DFT results

CuGe3 [R-3m]; r²SCAN; net magnetization 0.0 Bohr magnetons per atom
VWN3 [Pmc21]; r²SCAN; crystal density 9.49 g/cm^3; energy above the lowest-energy combination of other phases 75 meV/atom; cohesive energy 6.15 eV atom⁻¹; DOS at EF 0.02 per eV per atom
W5Ge4 [P21/m], no spin; r²SCAN; mean atomic volume 19 Å3/atom
RuV2O5 [R-3m]; r2SCAN+U; mean atomic volume 12 Å3/atom
Ga5BiP4 [P-3m1]; r2SCAN+rVV10; net magnetization 0.0 Bohr magnetons per atom
NiAl6 [P2/m], NSP calculation; r²SCAN; crystal density 3.36 g/cm^3; cohesive energy 3.92 eV atom⁻¹; DOS at EF 0.341 per eV per atom
Ca3Bi2O [Cmcm], (130) surface; r2SCAN+rVV10; specific surface energy 0.7 J m-2
BiP2O6F [P21/c]; r2SCAN+rVV10; mean atomic volume 14 Å3/atom
CaAlO2 [P-1]; r²SCAN; crystal density 3.16 g/cm^3; energy above the lowest-energy combination of other phases 79 meV/atom; cohesive energy 5.79 eV atom⁻¹; DOS at EF 0.05 per eV per atom
Ti5MoC2N4 [P-3m1]; r²SCAN; E_f -1.5 eV atom⁻¹
Na3SbTeSe3(10-10) surface [R3m]; r2SCAN+rVV10; specific surface energy 0.4 J m-2
Ca3Ag4Si3 [P4/mmm]; r²SCAN; net magnetization 0.0 Bohr magnetons per atom
Mg3IrO6(01-15) surface [R3]; r²SCAN (remark: may be polar); specific surface energy 1.5 J m-2
NbV5AuSn [Pmm2]; r²SCAN; bulk elastic modulus 139 GPa
Y3InN4 [Pm-3m]; r²SCAN; crystal density 6.37 g/cm^3; cohesive energy 5.66 eV atom⁻¹; DOS at EF 0.005 per eV per atom
FeVS2 [C2/c]; r2SCAN+rVV10; E_f -0.9 eV atom⁻¹
Ag5H2F12 [P21/c]; HSE06; calculated direct band gap 2.57 eV
MoBeB [P63/mmc]; r²SCAN; mean atomic volume 9 Å3/atom
Hf2ZrO6 [P42/mnm]; a learned potential, at 300 K with vibrations, on a structure that the potential relaxed and DFT didn't; volume at room temperature from a machine-learned potential including vibrational effects 12.64 Å3/atom
CaFe15As32 [C2/m]; r²SCAN (remark: the magnetic order is undecided); maximum on-site magnetic moment 1.79 μB; magnetic polarization J 0.11 T; absolute spin polarisation at the Fermi level 10 %
LaAg [P21/m], NSP calculation; r²SCAN; E_f -0.3 eV atom⁻¹
CsNdCdTe3 [Cmcm]; HSE06 (remark: 4f levels left out); calculated energy band gap 2.1 eV
NiTh4N4 [I4/mmm], compare: mixture; GGA-PBEsol; GGA-PBEsol atomic volume 16.21 Å3/atom; E_form at the PBEsol level -1.496 eV atom⁻¹
RbCuFe2Se4 [P31]; HSEsol; mean atomic volume 25 Å3/atom
VRu2B [Cmce]; r²SCAN; mean atomic volume 11 Å3/atom
SnV3O9 [Cc]; r2SCAN+U; bulk elastic modulus 40 GPa
TiMnP [Pnma]; r²SCAN; net magnetization 0.7 Bohr magnetons per atom
CdI2-type cobalt bromide; r2SCAN+rVV10; crystal density 5.00 g/cm^3; energy above the lowest-energy combination of other phases -182 meV/atom; cohesive energy 3.28 eV atom⁻¹ [measured: density 4.909 g/cm³ (hexagonal, 298 K), cohesive energy 2.99 eV per atom (heats of formation)]
calcium silicon nitride(010) surface [Cmce]; r²SCAN; specific surface energy 0.8 J m-2
SrBiNbO5 [P-1]; r²SCAN; net magnetization 0.0 Bohr magnetons per atom
Cr7Ge [C2/m]; r²SCAN; mean atomic volume 14 Å3/atom
NbMnB2 [Pnma]; r²SCAN; elastic shear modulus 179 GPa; elastic modulus (E) 434 GPa